## CoH(ads) → Co(ads) + H(ads) on mixed Al/Co-terminated CoAl(110)
rev-vdW-DF2 results
Co-H distance in the transition state (breaking bond): 2.21 Å
magnitude of the transition state's imaginary frequency (rigid slab): 426 cm-1
net Bader charge on the adsorbate in the transition state: -0.69 e